Simulation summary

delafossite TmAgO₂
functional: HSE
remark: 4f moments left out
net magnetization: 0.00 μ_B/atom

rhombohedral Sc₄NiIr₂ (R3̄m)
functional: r²SCAN
net magnetization: 0.00 μ_B/atom

orthorhombic Mg₂ZnSe₂S (Cmc2₁)
functional: r²SCAN
net magnetization: 0.00 μ_B/atom

triclinic Cr₅(PO₄)₄ (P1̄)
functional: Boltzmann equation in the hybrid HSE06
remark: without scattering by spins
κL,max/κL,min at 300 K (HSE06, BTE): 1.41
HSE06 Boltzmann-transport lattice thermal conductivity κl along the poorest-conducting direction at 300 K: 3.33 W/(m·K)
directionally averaged HSE06 κL at 300 K: 4.09 W/(m·K)

orthorhombic SrCu₂GeSe₄ (Ama2)
functional: derived from AMSET without the carriers' screening of phonons (r2SCAN's bands fitted to HSE06's, with spin-orbit coupling), and from the phonons' Boltzmann equation (r2SCAN)
dimensionless figure of merit at 600 K, optimised over electron concentration, with the phonon thermal conductivity scaled from 300 K: 0.545

monoclinic MgHg₂Te₃ (Cc), temperature: 300, mass of: Mg, mass: 200.6
functional: Boltzmann equation in r2SCAN, with Mg's mass set to 200.6
Tr(κph)/3 at T = 300 K from the phonon Boltzmann equation at the r2SCAN level, with one atomic species assigned a different mass: 0.74 W/(m·K)
largest eigenvalue of κ_lat (r2SCAN, phonon BTE, T = 300 K, one element's mass altered): 0.80 W/(m·K)
smallest principal component of the lattice thermal conductivity tensor at 300 K from the Boltzmann transport equation with r²SCAN and a modified mass for one element: 0.66 W/(m·K)
κL,max/κL,min at 300 K (r²SCAN, BTE, mass of one element modified): 1.20
direction-averaged κL at 300 K without isotope scattering (r2SCAN phonon BTE, modified atomic mass for one element): 0.74 W/(m·K)
mean relative phonon linewidth at 300 K (BTE, r2SCAN, one element's mass changed): 5.12 %

BaCu2Al3 (Cmcm)
functional: r²SCAN
atomic volume: 19.1 Å³/atom

Sc3NbO (Pm-3m)
functional: r²SCAN
net magnetization: 0.21 μ_B/atom

Na3InO3 (P21/c)
functional: r²SCAN
remark: without LO-TO splitting
highest phonon wavenumber at q = 0 (without LO–TO splitting): 692 cm-1

orthorhombic BaMg₅Au₃(112) surface (Cmcm)
functional: r²SCAN
specific surface energy: 0.78 J/m²

Mg2PbSiAs4 (I-4)
functional: r2SCAN+rVV10
lattice thermal conductivity along the most conductive direction at 300 K (BTE, r2SCAN): 8.76 W/(m·K)
isotope effect P = κ_pure/κ_nat − 1 on the lattice thermal conductivity at 300 K in vdW-corrected r2SCAN: 0.72 %

L12 MnZn₃(110) surface
functional: r²SCAN
E_vac − EF: 4.35 eV